{"formula": "Ga5As4Sb", "sg": "R-3m", "xc": "PET-OMAD-S (machine-learned potential)", "lowest zone-centre optic mode frequency (negative when imaginary) [1/cm]": 39.32}
{"formula": "Bi4Au3AgO8", "sg": "Imm2", "xc": "DFT-PBEsol", "formation enthalpy [eV atom⁻¹]": -0.79}
{"formula": "Co4FeW3", "sg": "I4/mmm", "xc": "DFT-PBEsol", "volume [Å^3/atom]": 12.1}
{"formula": "YNa2SbO4", "sg": "P2/m", "xc": "DFT-PBEsol", "volumetric mass density [g/cm3]": 4.793, "average nearest-neighbor distance ⟨d_NN⟩ [Å]": 2.339, "length of lattice vector a [Å]": 5.861, "lattice constant b [Å]": 3.396, "lattice parameter c [Å]": 5.918, "lattice angle β of the conventional cell [°]": 109.4}
{"formula": "C10H10O4Se2", "sg": "P-1", "xc": "r2SCAN+rVV10", "remark": "doubtful", "CBM effective mass [m₀]": 1.71}
{"formula": "HgF", "sg": "F-43m", "xc": "r2SCAN+D3(BJ)", "DOS within ~0.2 eV of E_F [states/eV per atom]": 0.388, "mean magnitude of the group velocity on the Fermi surface [10⁵ m/s]": 6.276, "relative energy vs. the I4/mmm polymorph [meV atom⁻¹]": 469.5}
{"formula": "CdCuF5", "sg": "C2/m", "xc": "DFT-PBEsol", "⟨d_NN⟩ (Cd site, 6-fold coordination) [Å]": 2.240}
{"formula": "Pt4CdCa2Ge3", "sg": "P-4m2", "xc": "DFT-PBEsol", "DOS within ~0.2 eV of E_F [states/eV per atom]": 0.539, "c11 [GPa]": 126.4, "c12 [GPa]": 84.09, "c13 [GPa]": 117.9, "c33 [GPa]": 167.0, "c44 [GPa]": 32.62}